Calculated properties

Compound; Symmetry; Case; Functional; Remark; E_f [eV]
Sr4RuFe3O12; P4/mmm, tetragonal; neutral vacancy on the iron sublattice (site 1 of 3), relative to the pure elements, supercell of 40 atoms; PBEsol; doubtful: the cells may be in different spin or electronic states, so their differences needn't come from the stated change; 4.31